Simulation summary

## sodium peroxide (NaO) [Immm], (010) plane strained biaxially by -1.2%
r2SCAN+D3(BJ) results
mean electron effective mass: 0.74 m_e

## HfGeSi4N8 [R3m], -1% biaxial strain in the (10-10) plane
optB88-vdW results
mean electron effective mass: 0.36 m_e

## BST50 (BaSrTi₂O₆) [P4/mmm]
GLLB-SC results
mean electron effective mass: 0.76 m_e

## Cd₂Sn₂GeO₈ [C2/m]
DFT-r2SCAN results
mean electron effective mass: 0.22 m_e

## GeSb₂S₂Te₂ [R3m]
DFT (LDA) results
mean electron effective mass: 0.17 m_e

## BaSrW₂O₈ [I-4]
DFT-PBE results
remark: doubtful
mean electron effective mass: 2.10 m_e

## LaYAl₂O₆ [P4/mmm], at 20 GPa
WC results
mean electron effective mass: 0.46 m_e

## InAlN2 [Pna21]
DFT-r2SCAN results
mean electron effective mass: 0.22 m_e